Calculations on a pair made of substitutional Mg on the Hf site and substitutional Ta on the Hf site (MgHf–TaHf) in o-hafnium dioxide [Pca2_1] (charge -2, spin 1/2, about C1 symmetry, nucleus: Ta with 7 O at 1.94 to 2.40 Å, part of the defect and with the most spin) with PBEsol on HSE06 geometries (remark: the electron may be partly the host's own) yield a net spin on the atom (in its Voronoi cell) of 0.599 electrons.
Calculations on a pair made of substitutional Ta on the Hf site and substitutional Y on the Zr site (TaHf–YZr) in ordered Hf0.5Zr0.5O2 [Pc] (polar orthorhombic phase, Hf and Zr in alternate (001) planes, charge -1, spin 1/2, about C1 symmetry, nucleus: Y with 7 O at 2.19 to 2.37 Å, part of the defect, 3.71 Å from the atom with the most spin) with r2SCAN on HSE06 geometries yield a net spin on the atom (in its Voronoi cell) of 0.001 electrons.
With HSE06, we obtain for a pair made of substitutional Ga on the Si site and a missing C atom (GaSi–VC) in 4H-silicon carbide (4H polytype, charge 0, spin 1/2, on the hexagonal site of Si and the quasi-cubic site of C, about Cs symmetry, nucleus: Si with 3 C at 1.87 to 1.91 Å, 3.19 Å from the atom with the most spin, mean of 2 alike) a net spin on the atom (in its Voronoi cell) of 0.104 electrons, a net s spin on the atom (in its PAW sphere) of 0.010 electrons, a net p spin on the atom (in its PAW sphere) of 0.024 electrons and a net d spin on the atom (in its PAW sphere) of 0.009 electrons.
Calculations on Bi on Y's site in cubic Y2O3 [Ia-3] (charge +1, spin 1/2, on the Y site with 6 O at a mean 2.28 Å, about S6 symmetry, nucleus: Y with 6 O at 2.24 to 2.33 Å, 4.03 Å from the atom with the most spin, mean of 6 alike) with PBEsol on HSE06 geometries (remark: this charge is never the stable one) yield a net spin on the atom (in its Voronoi cell) of 0.002 electrons.